Calculations on Pt5Pd4 (space group No. 71) with PET-MAD-S 1.6 (machine-learned potential) yield an enthalpy of formation of 0.0 eV/atom.
Calculations on V4AuSiC2(11-20) surface (space group No. 187) (5.8 Å thin film) with vdW-DF-C09 (remark: doubtful: it includes the strain energy of another functional's geometry) yield a surface energy of 3.2 J/m^2.